First-principles data

rev-vdW-DF2//r2SCAN+rVV10 predicts that the etch step (*Si)3Si• + Br2(g) → (*Si)3SiBr + Br(g) (the dangling bond taking Br from Br2) on Si(111) with one F on each top Si atom (surface area of 1.15 nm² per cell) (remark: not checked against measurements; without the halogen atom's spin-orbit coupling) has an E_ads before reaction (negative = bound) of -0.39 eV, a ΔE (separated reactants → separated products) of -1.22 eV and a reaction energy before product desorption, relative to the separated reactants of -1.52 eV. HSE06-D3(BJ)//r2SCAN+rVV10 with a CCSD(T) cluster correction gives the etch step (*N)2(*NH)Si(SH) + H2O(g) → (*N)2Si(OH)(SH)···*NH2 (H2O adding across the Si-N back bond (to *NH)) on β-Si₃N₄(0001) with 6.0 × 10¹⁴ NH₂/cm² and 6.0 × 10¹⁴ NH/cm² (simulation cell of 1.50 nm²) (remark: not checked against measurements) an adsorption energy E_ads before reaction (negative = exothermic) of -0.39 eV and a product energy relative to the separated reactants of 0.82 eV.